Calculated properties

formula	space group	method	result
Eu2GeAs2	Cmc21	MACE-MPA-0 (machine-learned potential)	modulus of rigidity (Hill average) 24.09 GPa; polycrystalline Young's modulus (Hill) 61.45 GPa; maximum zone-centre vibrational frequency of the computational cell 192.2 cm⁻¹; νH 0.276; polycrystalline longitudinal sound velocity 3.392 km/s; transverse sound velocity vt of the polycrystalline aggregate 1.888 km/s
Ga6Au6Ni2Co	R3	PET-OMat-S (machine-learned potential)	modulus of rigidity (Hill average) 14.68 GPa; polycrystalline Young's modulus (Hill) 42.04 GPa; maximum zone-centre vibrational frequency of the computational cell 217.6 cm⁻¹; excess enthalpy over a mechanical mixture of P3m1 CoAu2Ga2 and P3m1 NiAu2Ga2 -0.846 meV/atom; νH 0.432; polycrystalline longitudinal sound velocity 3.275 km/s
Ni2PtFe	Pm	MACE-MPA-0 (machine-learned potential)	modulus of rigidity (Hill average) 93.62 GPa; polycrystalline Young's modulus (Hill) 243.6 GPa; νH 0.301; polycrystalline longitudinal sound velocity 5.195 km/s; transverse sound velocity vt of the polycrystalline aggregate 2.772 km/s; Debye temperature from elastic constants 396.8 K
GeSb4Se4	P-3m1	DFT (LDA)	modulus of rigidity (Hill average) 32.31 GPa; polycrystalline Young's modulus (Hill) 79.90 GPa; elastic stiffness constant C11 108.3 GPa; elastic stiffness constant C12 28.45 GPa; elastic stiffness constant C13 34.24 GPa